DFT results

| formula | symmetry | case | theory | result |
|---|---|---|---|---|
| SiGe₇ | P3m1, No. 156 | - | DFT-HSE06 | theoretical band gap 0.62 eV |
| K₃TaO₈ | I-42m, No. 121 | -0.8% isotropic strain within the (001) plane | PBE0@PBE | theoretical smallest direct gap 6.481 eV |